With B2GP-PLYP-D3(BJ)//ωB97X-D3(BJ), we obtain for the gas-phase dissociative electron attachment e⁻ + As(tBu)Cl2 → AsCl2 + tBu⁻ (remark: not checked against measurements) an E_th (thermochemical, 0 K) of 2.63 eV.
With ωB97M-V//ωB97X-D3(BJ), we obtain for the gas-phase ion-pair formation e⁻ + SiMe2(vinyl) → SiMe(vinyl)⁺ + CH3⁻ + e⁻ (remark: not checked against measurements) an E_th (thermochemical, 0 K) of 10.18 eV.
Calculations on the gas-phase dissociative ionization e⁻ + SnMe3(acac) → SnMe3 + acac⁺ (rearranged) + 2 e⁻ (acac: acetylacetonato) with r²SCAN-D4//ωB97X-D3(BJ) (remark: not checked against measurements) yield an E_th (thermochemical, 0 K) of 11.58 eV.
Calculations on the gas-phase reaction e + RhH(OAc)₂ → RhH(OAc) + OAc⁺ + 2e with rearrangement of the cation with r²SCAN-D4//ωB97X-D3(BJ) (remark: not checked against measurements) yield an E_th (thermochemical, 0 K) of 12.10 eV.
Calculations on the gas-phase dissociative ionization e⁻ + GaMe2Et → GaMeEt + CH3⁺ + 2 e⁻ with r²SCAN-D4//ωB97X-D3(BJ) (remark: not checked against measurements) yield an E_th (thermochemical, 0 K) of 13.11 eV.
With ωB97M-V//ωB97X-D3(BJ), we obtain for the reaction SnH₂I₂(g) + e⁻ → SnHI₂⁺(g) + H⁻(g) + e⁻ (remark: not checked against measurements) an E_th (thermochemical, 0 K) of 9.77 eV.
Calculations on the gas-phase ion-pair formation e⁻ + GaCl3(NHMe2) → GaCl2(NHMe2)⁺ + Cl⁻ + e⁻ with r²SCAN-D4//ωB97X-D3(BJ) (remark: not checked against measurements) yield an E_th (thermochemical, 0 K) of 7.37 eV.
With ωB97M-V//ωB97X-D3(BJ), we obtain for the gas-phase dissociative electron attachment e⁻ + GeMe3(vinyl) → GeMe2(vinyl)⁻ + CH3 (remark: not checked against measurements) an E_th (thermochemical, 0 K) of 2.04 eV.